amorphous In-Ga-Zn oxide (In:Ga:Zn = 1:3:6), O atom (neighbours Ga at 1.85 Å (which has 3 O), Zn at 1.99 Å (4 O), In at 2.17 Å (5 O); 2.41 Å from the defect) at an O vacancy (charge 0; the missing O was bonded to 1 In, 2 Ga and 1 Zn; nearest metals Ga at 1.7 Å, Ga at 1.7 Å, Zn at 1.8 Å, In at 2.7 Å and Ga at 3.2 Å) / r2SCAN ΔSCF (remark: not checked against measurements; a learned potential made the glass) / O 1s BE shift vs. mean O BE of the defect-free film -0.06 eV
amorphous InGaZnO4 (cooled at 3 K/ps), O atom (of a hydroxyl; neighbours In at 2.12 Å (which has 6 O), In at 2.14 Å (6 O); H at 0.980 Å; 0.98 Å from the defect) at interstitial H (charge +1; as a hydroxyl; nearest metals Ga at 2.5 Å, Ga at 2.5 Å, In at 2.7 Å, In at 2.7 Å and In at 3.0 Å) / LAK ΔSCF on r2SCAN geometries (remark: a learned potential made the glass; without the cell's charged background, about 0.2 eV higher per unit of positive charge) / O 1s BE shift vs. mean O BE of the defect-free film 1.45 eV
bare α-Al2O3(0001), O atom (bonded to C and Si, and to Al of the surface) of intact adsorbed Si(OEt)4, coverage 0.73 per nm² / PBEsol ΔSCF on r2SCAN+rVV10 geometries (remark: not checked against measurements) / O 1s core-electron binding energy shift (ΔCEBE) relative to O bonded to C and Si in the free TEOS molecule 1.32 eV
beta-Si3N4, O-on-N substitution neighboring a C-on-N substitution, charge 0, on the N site with 3 Si at 1.73 to 1.74 Å and the N site with 3 Si at 1.73 Å, atom: O with 3 Si at 1.75 to 1.86 Å, part of the defect / r2SCAN ΔSCF (remark: such values missed their lab check) / O 1s core-level binding energy shift relative to substitutional O on the N site in charge state +1 -0.84 eV / O 1s initial-state CLS vs. O_N (q = +1) -0.82 eV / final-state screening term in ΔE_B(O 1s) relative to O_N(q = +1) -0.02 eV
SiO2 on the polar planes of SiC (4H polytype), O atom (bonded to 1 C at 1.45 Å and 1 Si at 1.62 Å with an angle of 126°; 0.6 Å into the amorphous SiO2 from the interface at the C face (000-1) of 4H-SiC) in a stack / HSE06 ΔSCF (remark: atoms' shifts narrowly missed their lab check; one small model of the interface) / O 1s binding energy shift relative to the average inside the amorphous SiO2 -0.36 eV
In-Zn-O in the amorphous phase (In:Zn at. ratio 2:1), O atom (neighbours Zn at 1.93 Å (which has 4 O), In at 2.18 Å (5 O), In at 2.22 Å (5 O), In at 2.44 Å (6 O); 2.55 Å from the defect) at interstitial H (charge -1; as H on metal; nearest metals In at 1.9 Å, In at 2.1 Å, In at 3.6 Å, In at 3.7 Å and In at 3.8 Å) / LAK ΔSCF on r2SCAN geometries (remark: not checked against measurements; a learned potential made the glass; usually not the lowest form at this charge; without the cell's charged background, about 0.2 eV higher per unit of positive charge) / O 1s BE shift vs. mean O BE of the defect-free film -0.51 eV
SiO2 on Si(001) under 1.5% biaxial tension, O atom (bonded to 2 Si at 1.61 to 1.62 Å with an angle of 157°; 4.6 Å into the amorphous SiO2 from the interface) in a stack / r2SCAN ΔSCF on HSE06 geometries (remark: atoms' shifts narrowly missed their lab check; one small model of the interface) / O 1s binding energy shift relative to the average inside the amorphous SiO2 0.12 eV
HfO2(-111) (monoclinic, fluorinated, F coverage 18.3 nm⁻²), O atom (bonded to H and C, and to Hf of the surface; donating an H bond to F) of intact adsorbed MeOH, θ = 0.76 nm⁻² / r2SCAN ΔSCF on r2SCAN+rVV10 geometries (remark: not checked against measurements; the surface is metastable, as it has a lower form; a bond of the surface opens) / O 1s BE shift from O bonded to H and C in methanol vapor 0.97 eV / initial-state part of the O 1s shift (relative to O bonded to H and C in gaseous MeOH) 2.95 eV / final-state (screening) part of the O 1s shift (relative to O bonded to H and C in gaseous MeOH) -1.98 eV
Ga-Zn-O in the amorphous phase (Ga:Zn at. ratio 5:1), O atom (of a hydroxyl; neighbours Ga at 1.86 Å (which has 4 O), Ga at 1.90 Å (5 O); H at 0.983 Å; 0.98 Å from the defect) at interstitial H (charge +1; as a hydroxyl; nearest metals Ga at 2.4 Å, Ga at 2.6 Å, Ga at 2.6 Å, Ga at 2.8 Å and Ga at 3.4 Å) / r2SCAN ΔSCF (remark: a learned potential made the glass; includes a lasting rearrangement of the glass; without the cell's charged background, about 0.2 eV higher per unit of positive charge) / O 1s BE shift vs. mean O BE of the defect-free film 1.34 eV
m-HfO2(001)/a-SiO2 heterostructure, O atom (bonded to 2 Si at 1.64 to 1.65 Å and 1 Hf at 2.48 Å; 1.7 Å from the defect's centre; 0.7 Å into the amorphous SiO2 from the interface) at an O vacancy (charge +2; 0.2 Å into the monoclinic HfO2 from the interface) in a stack / r2SCAN ΔSCF on HSE06 geometries (remark: atoms' shifts narrowly missed their lab check; one small model of the interface; includes a wider rearrangement of the stack; atoms move off their sites; the defect has rebonded away from its first site; not converged with the cell's size; includes this model's interface dipole) / O 1s core-level shift relative to the mean binding energy inside the defect-free monoclinic HfO2 2.32 eV
amorphous In-Ga-Zn-O (In:Ga:Zn = 2:1:2), O atom (of a hydroxyl; neighbours Zn at 2.04 Å (which has 4 O), In at 2.23 Å (5 O), In at 2.41 Å (4 O); H at 0.984 Å; 0.98 Å from the defect) at interstitial H (charge -1; as a hydroxyl; nearest metals Zn at 2.6 Å, In at 2.7 Å, In at 2.7 Å, Zn at 2.9 Å and In at 2.9 Å) / LAK ΔSCF on r2SCAN geometries (remark: a learned potential made the glass; it may ionize in a larger cell; metals trap two of the electrons, and in HSE06 such forms are almost never as stable as charge +1; without the cell's charged background, about 0.2 eV higher per unit of positive charge) / O 1s BE shift vs. mean O BE of the defect-free film 1.04 eV
amorphous HfO2 capacitor with TiN(001) electrodes and 5.2 excess O atoms per nm², O atom (bonded to 3 Hf at 2.03 to 2.23 Å; 2.6 Å from the defect's centre; 4.5 Å into the amorphous HfO2 from the electrode's outer plane) at an O vacancy (4.2 Å into the amorphous HfO2 from the electrode's outer plane) in a stack / LAK ΔSCF on r2SCAN geometries (remark: atoms' shifts narrowly missed their lab check; one small model of the interface; the stack has a lower, rebuilt form; includes a wider rearrangement of the stack; atoms move off their sites; the defect has rebonded away from its first site) / ΔBE (O 1s, same atom, with defect minus without) 1.07 eV